Computed values

formula; symmetry; system; functional; result
NbWCN; Pmm2; -4.5% biaxial strain in the (010) plane; rev-vdW-DF2; "density of states N(E) averaged over approximately E_F ± 0.2 eV 0.133 states/eV per atom; E(ε) − E(0) 114.6 meV/atom; average of the two in-plane principal stresses (tension taken as positive) -38.97 GPa"
A15 V3Si; -; (001) plane strained biaxially by +1%; DFT (PBEsol); "density of states N(E) averaged over approximately E_F ± 0.2 eV 1.411 states/eV per atom; E(ε) − E(0) 1.018 meV/atom; average of the two in-plane principal stresses (tension taken as positive) 2.438 GPa"
monoclinic ScAgBr4; P2/m; under uniaxial strain of -2.4% in the [001] direction; PBE+D3(BJ); "longest Sc bond length in the first coordination shell 2.697 angstrom; mean transverse strain ε_trans 0.554 %"
SnGe3Te4; Pm; +1% biaxial strain in the (001) plane; rev-vdW-DF2; "E(ε) − E(0) 1.188 meV/atom; average of the two in-plane principal stresses (tension taken as positive) 0.757 GPa"